DFT results

Task: estimate the r2SCAN with semicore states result for a Zn atom (bonded to 5 O at 1.95 to 2.28 Å) in non-crystalline InGaZnO4 formed by cooling at 3 kelvin per picosecond (quenched structure 8, no defects) (remark: such values missed their lab check; a learned potential made the glass; the sign means little, as η is near 1).
Answer: electric quadrupole interaction constant C_Q(⁶⁷Zn) -14.3 MHz